First-principles data

## regular C-C bond with added H near the interface of SiO2 on the polar faces of 4H-SiC (model 4), 4H-SiC(0001) Si-face/SiO2, interface no. 1, 1.1 Å on the semiconductor side
HSE06 results
remark: one site in one model; the defect moves or rebonds away from this site; not checked against measurements
binding energy (positive if bound) relative to interstitial H 7.2 Å into the 4H-SiC (Fermi level at the CBM of 4H-SiC): 1.09 eV